Calculated properties

amorphous phase of InGaZnO₄ (3 K/ps quench), Zn atom (bonded to 5 O at 1.97 to 2.28 Å), sample 3, generated by quenching, no defect introduced
functional: HSE06 on r²SCAN geometries
remark: such values missed their lab check; a learned potential made the glass
⁶⁷Zn C_Q: 18.6 MHz